Computed values

fcc Cu(110) with one adsorbed Ta atom per cell, 108 Å² surface cell / LAK + Boltzmann transport (remark: the same calculation in r2SCAN missed its lab check) / diffuseness 1 - p of electron scattering (share of drift momentum lost, 0 if specular): 0.633 / added resistivity times thickness per surface of a thick film (averaged over current directions): 8.35 μΩ cm nm / added resistivity times thickness per surface of a thick film (current along [1-10]): 8.15 μΩ cm nm / added resistivity times thickness per surface of a thick film (current along [001]): 8.55 μΩ cm nm / diffuse-scattering cross-section per defect: 56.8 Å² / rise in resistivity times thickness over the clean surface's, scaled to one defect per nm²: 7.49 μΩ cm nm
Pnma Ru2Si(010) with a flat, clean surface, minimal surface repeat unit / LAK + Boltzmann transport (remark: the same calculation in r2SCAN missed its lab check on pure metals) / diffuseness 1 - p of electron scattering (share of drift momentum lost, 0 if specular): 0.456 / added resistivity times thickness per surface of a thick film (averaged over current directions): 17.68 μΩ cm nm / added resistivity times thickness per surface of a thick film (current along [100]): 15.56 μΩ cm nm / added resistivity times thickness per surface of a thick film (current along [001]): 19.71 μΩ cm nm / diffuseness 1 - p of electron scattering (share of drift momentum lost, 0 if specular) (before relaxation): 0.464 / added resistivity times thickness per surface of a thick film (if it were fully diffuse): 38.81 μΩ cm nm
D513 Ni2Al3(11-20) with one adsorbed H atom per cell, in-plane cell area 135 Å² / r2SCAN + Boltzmann transport (remark: this method missed its lab check on pure metals) / diffuseness 1 - p of electron scattering (share of drift momentum lost, 0 if specular): 0.158 / added resistivity times thickness per surface of a thick film (averaged over current directions): 4.79 μΩ cm nm / added resistivity times thickness per surface of a thick film (current along [0001]): 5.37 μΩ cm nm / added resistivity times thickness per surface of a thick film (current along [1-100]): 4.20 μΩ cm nm / diffuse-scattering cross-section per defect: 9.9 Å² / rise in resistivity times thickness over the clean surface's, scaled to one defect per nm²: 3.02 μΩ cm nm
OsAl(110) surface (CsCl prototype) with one oxygen adatom per simulation cell, in-plane cell area 102 Å² / r2SCAN + Boltzmann transport (remark: this method missed its lab check on pure metals; the bare face reconstructs in this cell) / diffuseness 1 - p of electron scattering (share of drift momentum lost, 0 if specular): 0.681 / added resistivity times thickness per surface of a thick film (averaged over current directions): 7.45 μΩ cm nm / added resistivity times thickness per surface of a thick film (current along [001]): 3.31 μΩ cm nm / added resistivity times thickness per surface of a thick film (current along [1-10]): 11.60 μΩ cm nm / diffuse-scattering cross-section per defect: 10.4 Å² / rise in resistivity times thickness over the clean surface's, scaled to one defect per nm²: 1.14 μΩ cm nm
fcc Al(111) with an ordered (1×1) H monolayer, minimal surface repeat unit / PBEsol + Boltzmann transport (remark: the same calculation in r2SCAN missed its lab check; the layer's order was imposed; the layer has no moiré or disorder to scatter from) / diffuseness 1 - p of electron scattering (share of drift momentum lost, 0 if specular): 1.055 / added resistivity times thickness per surface of a thick film: 9.42 μΩ cm nm
Al-terminated θ-CuAl2(001) with 8.3 O atoms per nm², deposited at random and annealed, averaged over 2 configurations, surface cell area 144 Å² / PBEsol + Boltzmann transport (remark: the same calculation in r2SCAN missed its lab check on pure metals) / diffuseness 1 - p of electron scattering (share of drift momentum lost, 0 if specular): 0.700 / added resistivity times thickness per surface of a thick film: 13.29 μΩ cm nm
Al/Ni-terminated Cmmm Ni5Al3(110) with a flat, clean surface, primitive surface cell, with the a axis shorter than b / LAK + Boltzmann transport (remark: the same calculation in r2SCAN missed its lab check on pure metals) / diffuseness 1 - p of electron scattering (share of drift momentum lost, 0 if specular): 0.937 / added resistivity times thickness per surface of a thick film (averaged over current directions): 23.53 μΩ cm nm / added resistivity times thickness per surface of a thick film (current along [001]): 16.24 μΩ cm nm / added resistivity times thickness per surface of a thick film (current along [1-10]): 30.98 μΩ cm nm / diffuseness 1 - p of electron scattering (share of drift momentum lost, 0 if specular) (before relaxation): 0.923 / added resistivity times thickness per surface of a thick film (if it were fully diffuse): 25.10 μΩ cm nm
ScAl(110) surface (CsCl prototype) with one hydrogen adatom per simulation cell, in-plane cell area 128 Å² / LAK + Boltzmann transport (remark: the same calculation in r2SCAN missed its lab check on pure metals; the bare face reconstructs in this cell) / diffuseness 1 - p of electron scattering (share of drift momentum lost, 0 if specular): 0.114 / added resistivity times thickness per surface of a thick film (averaged over current directions): 4.38 μΩ cm nm / added resistivity times thickness per surface of a thick film (current along [001]): 3.66 μΩ cm nm / added resistivity times thickness per surface of a thick film (current along [1-10]): 5.09 μΩ cm nm / diffuse-scattering cross-section per defect: 9.6 Å² / rise in resistivity times thickness over the clean surface's, scaled to one defect per nm²: 3.71 μΩ cm nm
Ir-terminated IrAl(111) surface, CsCl structure type, atomically flat and clean, minimal surface repeat unit / LAK + Boltzmann transport (remark: the same calculation in r2SCAN missed its lab check on pure metals) / diffuseness 1 - p of electron scattering (share of drift momentum lost, 0 if specular): 0.704 / added resistivity times thickness per surface of a thick film: 34.37 μΩ cm nm / diffuseness 1 - p of electron scattering (share of drift momentum lost, 0 if specular) (before relaxation): 0.703 / added resistivity times thickness per surface of a thick film (if it were fully diffuse): 48.85 μΩ cm nm
PtSi(010) surface (MnP prototype) with one chlorine adatom per simulation cell, in-plane cell area 134 Å² / LAK + Boltzmann transport (remark: the same calculation in r2SCAN missed its lab check on pure metals) / diffuseness 1 - p of electron scattering (share of drift momentum lost, 0 if specular): 0.550 / added resistivity times thickness per surface of a thick film (averaged over current directions): 15.77 μΩ cm nm / added resistivity times thickness per surface of a thick film (current along [100]): 17.02 μΩ cm nm / added resistivity times thickness per surface of a thick film (current along [001]): 14.52 μΩ cm nm / diffuse-scattering cross-section per defect: 30.9 Å² / rise in resistivity times thickness over the clean surface's, scaled to one defect per nm²: 8.86 μΩ cm nm
bcc W(100) with 3.7 × 10¹⁴ atoms/cm² of randomly deposited O after a post-deposition anneal, averaged over 2 configurations, surface cell area 161 Å² / PBEsol + Boltzmann transport (remark: the same calculation in r2SCAN missed its lab check; the bare face reconstructs in this cell) / diffuseness 1 - p of electron scattering (share of drift momentum lost, 0 if specular): 0.766 / added resistivity times thickness per surface of a thick film: 13.26 μΩ cm nm
Os2Al3-type Ru2Al3(110) with a flat, clean surface, 155 Å² surface cell / PBEsol + Boltzmann transport (remark: the same calculation in r2SCAN missed its lab check on pure metals) / diffuseness 1 - p of electron scattering (share of drift momentum lost, 0 if specular): 0.392 / added resistivity times thickness per surface of a thick film (averaged over current directions): 19.43 μΩ cm nm / added resistivity times thickness per surface of a thick film (current along [1-10]): 15.33 μΩ cm nm / added resistivity times thickness per surface of a thick film (current along [001]): 23.55 μΩ cm nm / diffuseness 1 - p of electron scattering (share of drift momentum lost, 0 if specular) (before relaxation): 0.405 / added resistivity times thickness per surface of a thick film (if it were fully diffuse): 49.52 μΩ cm nm